Simulation summary

Q: What does PET-OMAD-S (machine-learned potential) give for In4AlGaAs2Sb4 (C222)?
A: The formation energy is 0.0 eV per atom.

Task: estimate the LDA result for Cs4IrS3O (P1) (remark: not the ground state; doubtful: it includes the strain energy of another functional's geometry).
Answer: formation energy -1.1 eV per atom